crystal & symmetry & case & theory & work function [eV] \\
\hline
TiSn2 & Fddd & (010) surface, 4.8 Å film & GGA-PBEsol & 3.9 \\